Computed values

r2SCAN+rVV10 run on Tl4Ru2OCl10 (space group I4/mmm, no. 139) finished: size of the spin moment per ruthenium atom with spin-orbit interaction included = 0.74 Bohr magnetons
r2SCAN+U run on CsFeSbF6 (space group P1, no. 1) finished: size of the spin moment per iron atom with spin-orbit interaction included = 3.36 Bohr magnetons, total spin moment M_spin with spin–orbit coupling (SOC) = 4.00 μB per formula unit